Calculated properties

Calculations on PtCoO2 (0001) grown on Nb3Au (111) with r2SCAN+rVV10 yield a work of separation (WoS) of 6.16 J m⁻², a shortest interatomic distance across the interface of 2.52 Å and a contact potential difference Φ(PtCoO2) − Φ(Nb3Au) of 1.40 eV.
Calculations on YNbO4 (22-1) grown on CaMg2As2 (0001), fit 2 with r2SCAN+rVV10 yield a work of separation (WoS) of 0.933 J m⁻², a shortest interatomic distance across the interface of 1.90 Å and an interface dipole Δ of 0.410 eV.
With r2SCAN+rVV10, we obtain for TbHg (110) grown on Sc3InN (110) a work of separation (WoS) of 2.04 J m⁻², a shortest interatomic distance across the interface of 2.37 Å and a contact potential difference Φ(TbHg) − Φ(Sc3InN) of 0.834 eV.
Calculations on CdF2 (110) grown on cubic ZnS (110) with r2SCAN+rVV10 yield a work of separation (WoS) of 1.18 J m⁻², a shortest interatomic distance across the interface of 2.01 Å and an interface dipole Δ of -0.998 eV.